compound; symmetry; case; method; remark; result
H/Ge(100)-(2×1) with H-Ge-Ge-H dimers; -; "etch step (*Ge)2GeBr2 → the surface without it + GeBr2(g) (GeBr2 leaving; once the site has reacted with 1 HBr), supercell cross-section 1.28 nm²"; r2SCAN+rVV10; this method missed its lab check on desorption; reaction energy for infinitely separated products 2.54 eV
reaction Rh(EtCp)(chd)* → Rh(EtCp)* + chd* on Rh(211) precovered with 7.9 O per nm²; -; 1.78 nm² cell, chd: 1,3-cyclohexadiene; harmonic transition-state theory on optB88-vdW//rev-vdW-DF2; "the same calculation in rev-vdW-DF2 missed its lab check on clean surfaces' barriers; the layer rearranges into a higher form than its reference, and a lower one may exist; an adsorbate's ring lies on the surface, and has nearly left its metal; may be too fast, as any rise to the separated fragments isn't counted"; "log10 of the forward rate constant in s⁻¹ at 200 °C 12.7; log10 of the forward rate constant in s⁻¹ at 300 °C 12.8; log10 of the forward rate constant in s⁻¹ at 400 °C 12.9"
hafnium zirconate; Pc, monoclinic; substitutional F on the O site paired with substitutional Sr on the Hf site, polar orthorhombic phase, Hf and Zr in alternate (001) planes, charge 0, spin 1/2, on the O site with 2 Hf and 1 Zr at a mean 2.11 Å, about C1 symmetry, nucleus: O with 2 Hf at 2.05 to 2.13 Å and 1 Zr at 2.17 Å, 2.71 Å from the atom with the most spin; r2SCAN on HSE06 geometries; "this charge is never the stable one; the defect's images may have set the spin's place"; "oxygen-17 quadrupole coupling constant (QCC) 0.86 MHz; spin density integrated over the atom's Voronoi cell 0.043 electrons"
the reaction Ir(EtCp)* + O* → Ir(cyclo[C(CH2CH2)CHCHCHCH])* + OH* on Ir(100); -; -; harmonic transition-state theory on rev-vdW-DF2; "this method missed its lab check on barriers; an adsorbate's ring lies on the surface, and has nearly left its metal"; log10 of the reverse rate constant in s⁻¹ at 300 °C, per site at unit coverages -0.2